Calculated properties

* GaIr$_2$Mg$_2$ [#127]: mBEEF electronic density of states near the Fermi level (within about 0.4 eV) 0.227 states/eV per atom
* Y2Sn3Sb [I41/amd], neutral Y-on-Sn antisite (12-fold site), 24-atom cell: PBEsol electronic density of states near the Fermi level (within about 0.4 eV) 0.487 states/eV per atom
* Fe$_6$Ni$_5$Pd [#65]: HSE06 electronic density of states near the Fermi level (within about 0.4 eV) 0.410 states/eV per atom, spin polarization P close to the Fermi level -48.18 %, largest local spin magnetic moment μ$_{spin}$ 3.338 Bohr magnetons
* AgCu2SbSe4 [I-42m]: LDA electronic density of states near the Fermi level (within about 0.4 eV) 0.307 states/eV per atom
* UNi2 [P63/mmc], Nb substituting for U, 1 in 12: PBEsol (remark: doubtful) electronic density of states near the Fermi level (within about 0.4 eV) 1.768 states/eV per atom, total spin moment per cell 12.31 Bohr magnetons, largest local spin magnetic moment μ$_{spin}$ 1.076 Bohr magnetons
* CHf$_8$N$_5$ [#8]: MS-B86bl electronic density of states near the Fermi level (within about 0.4 eV) 0.458 states/eV per atom
* A15 Mo$_3$Pt [#223], Sc replacing Mo, 1 in every 24 substituted: rev-vdW-DF2 electronic density of states near the Fermi level (within about 0.4 eV) 1.012 states/eV per atom
* Ga$_{12}$Hf$_{12}$NiPd$_{11}$ [#143]: PBEsol electronic density of states near the Fermi level (within about 0.4 eV) 0.432 states/eV per atom